We ran optB86b-vdW on a sheet of TiFeCl6 (remark: doubtful: it includes the strain energy of another functional's geometry) and found that its formation energy is -1.4 eV/atom.
When ordered Na₁.₅Li₀.₅ZnS₂ (Imm2, #44) (uniaxially strained by +2.4% along [100], zero transverse strain) is calculated with GGA-PBE (remark: doubtful), the reciprocal of the direction-averaged inverse hole effective mass is 0.698 m_e.